DFT results

With r²SCAN+U ΔSCF, scaled to measurement, we obtain for LiBaH$_{3}$ (lithium barium hydride) (Pm$\bar{3}$m, cubic) a position of the lowest-energy 4f-5d absorption band of Eu(II) of 2.75 eV and a Eu²⁺ 5d–4f emission energy of 2.36 eV.
With r²SCAN+U ΔSCF, scaled to measurement, we obtain for LiBaF$_{3}$ (lithium barium fluoride) (Pm$\bar{3}$m, cubic) a position of the lowest-energy 4f-5d absorption band of Eu(II) of 3.54 eV and a Eu²⁺ 5d–4f emission energy of 3.36 eV.